Simulation summary

TPSS gives Ba2AlNbO6 (Pmm2) an atomic volume of 13.1 Å3/atom.
Stillinger-Weber (force field) gives CdHgSTe (R3m) an atomic volume of 29.1 Å3/atom.
r²SCAN gives Ti$_4$CN$_3$ (R-3m) an atomic volume of 9.7 Å3/atom.
r²SCAN gives Si$_4$Ge$_3$C (P3m1) an atomic volume of 18.4 Å3/atom.
PBE+D3(BJ) gives SnSTe (P3m1) an atomic volume of 26.1 Å3/atom.
r²SCAN predicts that Hf$_4$C$_3$N (Pm-3m) has an atomic volume of 12.2 Å3/atom.
MACE-MPA-0 (machine-learned potential) predicts that PbNbO$_3$ (Pm-3m) has an atomic volume of 14.0 Å3/atom.
r²SCAN gives RuC2 (Pmmn) an atomic volume of 9.6 Å3/atom.